Calculated properties

Formula	Space group	Case	Method	Remark	Mean atomic volume [Å^3/atom]
ordered In$_{0.5}$Ga$_{0.25}$Al$_{0.25}$N	Pm, No. 6	-	DFT-r2SCAN	-	13
Heusler Co2MnGa	Fm-3m	+0.8% uniaxial strain along [110]	DFT-HSE06	doubtful	14
Al$_6$PdSc$_2$	P$\bar{3}$m1, No. 164	-	PET-MAD-S 1.6 (machine-learned potential)	-	17
YAuInAl4	P4/mmm	-	r²SCAN+SOC	-	20